Computed values

1. Si30BC28N (space group P3), temperature: 300, carriers: electrons, doping: 19: r2SCAN's bands with HSE06's correction to the gap (without spin-orbit coupling) computed energy gap E_g of the underlying band structure 2.80 eV
2. rhombohedral Si2O3Cl2 (space group R-3, No. 148), temperature: 300, carriers: electrons, doping: 19: r2SCAN's bands with HSE06's correction to the gap (without spin-orbit coupling) computed energy gap E_g of the underlying band structure 7.22 eV